Simulation summary

diffusion of the Si vacancy along the coincidence interface of tetragonal MoSi2(110) with Ru(0001), 7:19 interface supercell, azimuthal rotation 4.2°, misfit strain of 1.6% and 1.3% taken up by Ru by RPBE (remark: the same calculation in r2SCAN missed its lab check; an idealized interface) => segregation energy from the same defect in bulk MoSi2 (negative if bound) -1.13 eV
perovskite-type SrTiO3 in which hafnium replaces 1 of the titanium atoms in 4 formula units, (001)-oriented film under -1% biaxial strain, space group P4, pseudocubic setting with a ≤ b by PBEsol on r2SCAN+rVV10 geometries (remark: this method missed its lab check; functionals give different space groups; for one orientation of the dopants) => optical permittivity along a 5.68, optical permittivity along b 5.68, optical permittivity along c 5.48
wurtzite GaN with Lu on 16.7% of the cation sites, (0001) film at +3% biaxial strain, one quasi-random Ga40Lu8N48 cell by r²SCAN (remark: not checked against measurements) => longitudinal sound speed along c at open circuit 6.41 km/s
first transition state in the aqueous cleavage of the Si-Si bond of SiH2-SiH2 in the ring SiH2(SiH2)4 (a cluster model of amorphous silicon) by HF2⁻, 3 further explicit waters, etchant at 1 mol/L, associative path; at this point: Si-F forms and 2 H transfers by B3LYP-D4/C-PCM => Si-Si distance (bond to the leaving group) 2.425 Å, magnitude of the imaginary frequency 158 cm-1, Si-F distance (forming bond) 2.138 Å, angle between the forming bond and the bond to the leaving group 178 degrees